Calculated properties

In3Ga3P4As2 (P1) by HSE06 => theoretical largest energy gap near the Fermi level 0.895 eV, theoretical energy gap between occupied and unoccupied states 0.895 eV
RuCo4Si5 (P4/mmm), (101) slab, 11.1 Å film by PBEsol => magnetization M 0.09 μ_B/atom
SmCd2, (10-10)-oriented film, about 9 Å thick by PBEsol => DOS near EF (about ±0.2 eV) 3.193 states/eV per atom, spin polarization near the Fermi level 79.86 %, largest atomic spin magnetic moment 5.673 μB
Ga15Al9Se12P2S10 (Cm), close pair by r²SCAN+D3(BJ) => defect pairing energy (negative when pairing is favourable) -1.030 eV